Computed values

Crystal, Space group, System, lab value, Theory, Result
ordered Hf₀.₅Zr₀.₅SSe, P-3m1, uniaxially strained by +3% along [1-100], -, LDA, lowest optical phonon frequency at Γ (imaginary shown as negative) 28.00 1/cm
Zn₆SeS₂Te₃, P31m, "(0001) biaxial strain, ε = -1.6%", -, PBEsol, lowest optical phonon frequency at Γ (imaginary shown as negative) 46.36 1/cm
L12 AuCu₃, -, -, -, PET-OMAD-S (machine-learned potential), lowest optical phonon frequency at Γ (imaginary shown as negative) 116.3 1/cm
LaYSc2O6, P-3m1, -, -, MACE-MPA-0 (machine-learned potential), lowest optical phonon frequency at Γ (imaginary shown as negative) 81.02 1/cm
rock salt lead selenide, -, uniaxially strained by +3% along [110], -, rev-vdW-DF2, lowest optical phonon frequency at Γ (imaginary shown as negative) 22.28 1/cm
Cs₂PdCl₆ (cesium hexachloropalladate(IV)), Fm-3m, -, -, PET-OMAD-S (machine-learned potential), lowest optical phonon frequency at Γ (imaginary shown as negative) 49.06 1/cm
ordered Zn₀.₅Cd₀.₅Se₀.₇₅Te₀.₂₅, P3m1, -, -, PBEsol, lowest optical phonon frequency at Γ (imaginary shown as negative) 28.16 1/cm
YMnGa, P4/nmm, -, -, PBEsol, lowest optical phonon frequency at Γ (imaginary shown as negative) 105.7 1/cm
NiCuAl2, P4/mmm, -, -, MACE-MPA-0 (machine-learned potential), lowest optical phonon frequency at Γ (imaginary shown as negative) 133.7 1/cm
B4 zinc oxide, -, uniaxially strained by +2.4% along [0001], -, CHGNet 0.3.0 (machine-learned potential), lowest optical phonon frequency at Γ (imaginary shown as negative) 87.72 1/cm
Al₃BN₄, Cmc2₁, -, -, PBE, lowest optical phonon frequency at Γ (imaginary shown as negative) 228.2 1/cm; average high-frequency dielectric constant 4.781; direction-averaged n(0) 2.187
beta-lead dioxide, P4₂/mnm, uniaxially strained by -3% along [001], -, r2SCAN, lowest optical phonon frequency at Γ (imaginary shown as negative) 35.56 1/cm
Mg2ZnO3, I4/mmm, +0.8% uniaxial strain along [100], -, rigid-ion Morse (force field), lowest optical phonon frequency at Γ (imaginary shown as negative) 165.3 1/cm
SnGeSe2, -, "sheet, +4% biaxial strain in its plane", -, PET-OMAD-S (machine-learned potential), lowest optical phonon frequency at Γ (imaginary shown as negative) 59.87 1/cm
NaCl-type calcium selenide, -, uniaxially strained by +2.4% along [111], "unstrained CaSe (B1, Fm-3m): refractive index 2.274 (at 589 nm); unstrained CaSe (rock-salt, Fm-3m): electronic permittivity 5.1", PBEsol, lowest optical phonon frequency at Γ (imaginary shown as negative) 176.3 1/cm; average high-frequency dielectric constant 5.819; direction-averaged n(0) 2.412; extraordinary minus ordinary refractive index 0.010
Na₂O (sodium oxide), Fm-3m, "uniaxial strain ∥ [111]: +2.4%, transverse dimensions constant", -, PBE, lowest optical phonon frequency at Γ (imaginary shown as negative) 225.1 1/cm; average high-frequency dielectric constant 3.291; direction-averaged n(0) 1.814